Computed values

formula; case; method; result
the gas-phase protolysis TiBr3Cl + HCl → TiBr2Cl2 + HBr; -; ωB97X-D3(BJ); "new Ti–Cl bond length in the first product 2.15 Å; Mayer bond order between the newly bonded Ti and Cl atoms in the first product 1.22; Hirshfeld charge q(Ti) in the first product 0.36 e; r(H–Br) for the bond formed in the second product 1.42 Å; Mayer bond order between the newly bonded H and Br atoms in the second product 0.99"
the product complex of the gas-phase protolysis TiH2Cl2 + H2 → TiH3Cl + HCl; singlet; ωB97X-D3(BJ); "titanium–chlorine distance for the bond that the reaction cleaves 2.63 Å; Mayer bond order for the titanium–chlorine bond that undergoes cleavage in the reaction 0.35; internuclear distance R(H-H) of the bond that undergoes scission 2.94 Å; MBO(H–H), bond broken by the reaction 0.00; d(Ti–H) for the bond formed by the reaction 1.69 Å; Mayer bond order for the titanium–hydrogen bond established in the course of the reaction 0.97"